1. Pb2ZnS2Se [No. 156]: DFT (r2SCAN) calculated direct band gap 0.712 eV
2. YGaN2 [No. 156]: DFT (r2SCAN) calculated bandgap energy 1.25 eV
3. NbW3S7Se [No. 156]: GFN1-xTB (tight binding) calculated bandgap energy 0.00 eV
4. Sn3SiO8 [No. 148], in the Sn3GeO8 lattice: DFT (PBE) minimum optical phonon frequency ω_min at the Γ point (imaginary modes negative) 87.12 cm^-1
5. InGa3N2As2 [No. 6], ε_biax = +0.75% in the (001) plane: DFT (PBEsol) electronic density of states near the Fermi level (within about 0.2 eV) 0.113 states/eV per atom, strain energy 1.074 meV atom⁻¹, ⟨σ∥⟩ (tension positive) 1.329 GPa
6. BaVO2S [No. 25], AFM, alternating (100) planes: r2SCAN+rVV10 (remark: doubtful: it includes the strain energy of another functional's geometry) energy relative to the solution obtained from ferromagnetic initial spins 72.24 meV per V atom
7. TiTaNi4 [No. 216]: MACE-MPA-0 (machine-learned potential) G_VRH 91.97 GPa, Hill-averaged Young's modulus 240.0 GPa, elastic tensor component C11 299.6 GPa, elastic tensor component C12 157.2 GPa, elastic tensor component C44 109.2 GPa
8. PbSi7C8 [Pm]: DFT (PBEsol) volume per atom 11.2 Å^3/atom
9. LiIn3 [No. 221]: DFT-LDA minimum optical phonon frequency ω_min at the Γ point (imaginary modes negative) 65.63 cm^-1
10. GeSnO4 [No. 65], ε_[010] = +1.5%, uniaxial: SevenNet-l3i5 (machine-learned potential) minimum optical phonon frequency ω_min at the Γ point (imaginary modes negative) 125.7 cm^-1
11. B2Nb2SO7 [No. 8], ε_biax = -3% in the (010) plane: DFT (PBE) calculated direct band gap 1.210 eV
12. PbBi2Se4, 2D form: DFT (r2SCAN) (remark: doubtful) hole effective mass (harmonic mean over directions) 0.327 m_e